Computed values

- tetragonal CaScSb in P4/nmm: r2SCAN meta-GGA out-of-plane (c-axis) ρλ product 38.68 10⁻¹⁶ Ω m²
- Cu2Ni2AsP in P4mm: r2SCAN meta-GGA out-of-plane (c-axis) ρλ product 9.364 10⁻¹⁶ Ω m²
- Sc2HfGaC in P4/mmm: r2SCAN meta-GGA out-of-plane (c-axis) ρλ product 17.13 10⁻¹⁶ Ω m²
- tetragonal Hf2Au3Rh in P4mm: r2SCAN meta-GGA out-of-plane (c-axis) ρλ product 48.75 10⁻¹⁶ Ω m²